Simulation summary

Calculations on Sr2H2ClBr in P4mm with SevenNet-l3i5 (machine-learned potential) yield a lowest optical-branch frequency at the BZ center (negative for an imaginary mode) of 80.62 1/cm. With PBE, we obtain for ordered Si0.5Ge0.25Sn0.25 in #115 (under biaxial strain of +2.4% in the (001) plane, other dimensions fixed) a lowest optical-branch frequency at the BZ center (negative for an imaginary mode) of 84.98 1/cm. With PBE+D3, we obtain for Ga3AsSb2 in #44 (-2.4% axial strain in the [100] direction) (remark: doubtful: the pseudopotential, basis or grid may have caused an error) a lowest optical-branch frequency at the BZ center (negative for an imaginary mode) of -56.69 1/cm. With PBE, we obtain for CaB6 in #221 (remark: doubtful: differences from other cells or methods may come from unequal k-meshes, smearings or other settings) a lowest optical-branch frequency at the BZ center (negative for an imaginary mode) of 119.0 1/cm. Calculations on PdPt2S3 in #36 with PET-MAD-S 1.6 (machine-learned potential) yield a lowest optical-branch frequency at the BZ center (negative for an imaginary mode) of 38.79 1/cm. Calculations on Si3C5 in P-43m (-0.75% biaxial strain in the (001) plane) with SevenNet-l3i5 (machine-learned potential) yield a lowest optical-branch frequency at the BZ center (negative for an imaginary mode) of 363.6 1/cm. With PET-OMat-S (machine-learned potential), we obtain for WSO6 in #99 (remark: doubtful: it relaxed to a cell whose proportions differ from the given one's by over 8%) a lowest optical-branch frequency at the BZ center (negative for an imaginary mode) of -154.5 1/cm. With MACE-MPA-0 (machine-learned potential), we obtain for Bi2PbSnO6 in #148 a lowest optical-branch frequency at the BZ center (negative for an imaginary mode) of 51.73 1/cm.